Calculated properties

We ran ωB97X-D3(BJ) on CoCl2 + SiH2Cl2 → CoH(SiHCl2)Cl2 (gas phase, oxidative addition) and found that its Hirshfeld charge on the Co in the first reactant is 0.44 e, its Si-H distance (reacting bond in the second reactant) is 1.47 Å, its Si-H Mayer bond order (reacting bond in the second reactant) is 0.94 and its Hirshfeld charge on the Si in the second reactant is 0.35 e.
We ran ωB97X-D3(BJ) on the gas-phase oxygen atom transfer (OAT) reaction of CoCl2 with N2O forming CoOCl2 and N2 and found that its Hirshfeld charge on the Co in the first reactant is 0.44 e, its N-O distance (reacting bond in the second reactant) is 1.18 Å, its N-O Mayer bond order (reacting bond in the second reactant) is 1.74 and its Hirshfeld charge on the N at the reaction site in the second reactant is 0.22 e.